{"compound": "C14H12Ag2N8S2", "space_group": "Aea2", "method": "r2SCAN+rVV10", "calculated VBM–CBM gap [eV]": 1.65}
{"compound": "monoclinic GdBiBr6", "space_group": "#5", "method": "DFT-HSE06", "calculated VBM–CBM gap [eV]": 4.36}
{"compound": "trigonal PrScTeO6", "space_group": "#163", "method": "DFT-HSE06", "remark": "4f levels left out", "calculated VBM–CBM gap [eV]": 5.26}
{"compound": "cubic TaFe4Rh", "space_group": "#216", "method": "DFT-HSE06", "calculated VBM–CBM gap [eV]": 0.00}